Simulation summary

## the gas-phase reaction InMe2(hfac) → InMe2 + hfac, hfac: hexafluoroacetylacetonato
ωB97M(2)//PBE0-D3(BJ) results
remark: not checked against measurements
bond-breaking enthalpy at 298 K: 436.1 kJ mol⁻¹

## a-InGaZnO4 obtained at a quenching rate of 270 K ps⁻¹, Zn atom (bonded to 3 O at 1.90 to 1.97 Å), defect-free, quenched sample 8
LAK on r2SCAN geometries results
remark: such values missed their lab check; a learned potential made the glass
nuclear quadrupole coupling constant C_Q of ⁶⁷Zn: 46.9 MHz

## Pca2₁ HfO2 with 9.38% Ba on cation sites, compensated by vacancies on 4.69% of O sites, stress-free, one quasi-random Hf29Ba3O61 cell, uniform polarization reversal through the tetragonal structure
HSE06 on r2SCAN+rVV10 geometries results
remark: a more distorted form of the stress-free polar phase is lower; the tetragonal structure is no minimum here, so the path may pass by others
calculated electronic band gap (at the transition state): 4.85 eV

## Si-I, (v_Si–C_Si) defect complex, charge -1, spin 1/2, about Cs symmetry, nucleus: Si with 3 Si at 2.37 to 2.49 Å, 3.66 Å from the atom with the most spin, mean of 2 alike
HSE06 results
site spin magnetisation (Voronoi-cell integration): 0.026 electrons
site-projected net spin of s character (PAW sphere): 0.003 electrons
spin-up minus spin-down p occupation in the atom's PAW sphere: 0.003 electrons
Nd↑ − Nd↓ in the atom's PAW sphere: 0.002 electrons

## dried amorphous SiO2, with strained, exposed Si and 1.4 free OH per nm², C atom (in C5HF6O2; bonded to O and 2 C; one of 2 alike) of reacted hexafluoroacetylacetone (enol) (split into C5HF6O2 (on Si) and H (on O)), coverage 0.69 per nm²
HSE06 ΔSCF on r2SCAN+rVV10 geometries results
remark: its lab check passed, but had no case like this; one small patch, and a learned potential made the glass; the surface is metastable, as it has a lower form; other products may be lower
C 1s XPS peak position on a binding-energy scale zeroed at the adsorbate-free surface's vacuum level and calibrated with one measured line: 294.08 eV

## amorphous TiO2 with 4.1 OH per nm², reaction Ru(tmm)(CO)3 → Ru(tmm)(CO)2* + CO (Ru(tmm)(CO)3 = tricarbonyl(trimethylenemethane)ruthenium) at a full inhibitor layer of acetic acid (bound by AcOH + OH* → C2H3O2* + H2O; 4.1 per nm²), 1.46 nm² cell
rev-vdW-DF2//r2SCAN+rVV10 results
remark: not checked against measurements; an unconfirmed saddle; one patch of a glass that a learned potential made
energy of the transition state with respect to the separated reactants: 1.28 eV
activation energy Ea referenced to the adsorbed state: 1.97 eV
transition-state energy difference between the inhibited and uninhibited surfaces (inhibited − uninhibited, each at its best site): 0.23 eV

## hydroxylated monoclinic HfO2(-111) surface (2.3 terminal OH/nm², 2.3 bridging OH/nm²), C atom (in C10H24MoN3; bonded to N and 3 C; C-N 1.44 Å, C-C 1.53 to 1.54 Å) of the adsorbed product of the step O-H* + Mo(NtBu)2(NMe2)2 → O-Mo(NtBu)2(NMe2)* + HNMe2, coverage 0.76 per nm²
PBEsol ΔSCF on r2SCAN+rVV10 geometries results
remark: its lab check passed, but had no case like this; the product may have lower forms
C 1s XPS peak position on a binding-energy scale zeroed at the adsorbate-free surface's vacuum level and calibrated with one measured line: 291.41 eV

## ScF3(100) at its fivefold site, reaction Sc* + 3 F* + 2 Ga(NMe2)3(g) → Sc vacancy + ScF(NMe2)2(g) + 2 GaF(NMe2)2(g) at a top Sc atom (originally bonded to 5 F), 1.62 nm² cell
r2SCAN+rVV10 results
remark: this method missed its lab check on which materials etch; the vacancy's form may be peculiar to r2SCAN+rVV10
overall reaction energy, normalised to the number of atoms removed: 6.55 eV

## wurtzite AlN with Mg on 8.33% of the cation sites and Si on 8.33% of the cation sites, (0001) film at +3% biaxial strain, one quasi-random Al40Mg4Si4N48 cell
LDA results
remark: the same calculation in r2SCAN+rVV10 missed its lab check
ordinary component of the high-frequency dielectric tensor, E ⊥ c: 4.58
εzz^∞ (z ∥ c): 4.77

## outward diffusion of O at the Ru/Si-terminated CsCl-type RuSi(110) surface, 1.4 O atoms/nm², from its most stable site up to 2.15 Å deep to that on the surface
BEEF-vdW + harmonic transition-state theory on rescaled rev-vdW-DF2 geometries and vibrations results
remark: not checked against measurements
common logarithm of the first-order rate constant (s⁻¹) at 200 °C: 11.9
common logarithm of the first-order rate constant (s⁻¹) at 300 °C: 12.1
common logarithm of the first-order rate constant (s⁻¹) at 400 °C: 12.2

## the gas-phase reaction BH2(OtBu) → BH2(OH) + Me2C=CH2
r2SCAN-D4//PBE0-D3(BJ) results
remark: not checked against measurements
298 K reaction enthalpy: 66.6 kJ mol⁻¹

## hydroxylated monoclinic ZrO2(-111), with 4.5 bridging OH per nm², bis(ethylcyclopentadienyl)ruthenium adsorbed on a full inhibitor layer of aniline (bound by aniline + OH* → C6H6N* + H2O; 2.3 per nm²), less one molecule per cell,, 1.33 nm² cell
HSE06-D3(BJ)//r2SCAN+rVV10 results
remark: not checked against measurements
ΔE_ads for the molecularly adsorbed state (negative = stable): -1.45 eV